Formula	Case	Functional	Remark	Thermodynamically stable charge state for E_F at the In₀.₅Ga₀.₅As valence band maximum [e]	Stable charge q at the In₀.₅Ga₀.₅As conduction-band edge Fermi level position [e]
a Ga vacancy near the interface of Al2O3 on In0.5Ga0.5As(110)	5.0 Å into the In0.5Ga0.5As from interface 1, the upper (110) face of In0.5Ga0.5As against Al2O3, at a site bonded to 4 As	HSE06	one site in one model; shallow levels aren't counted; includes a wider rearrangement of the stack; the defect moves or rebonds away from this site	1	-3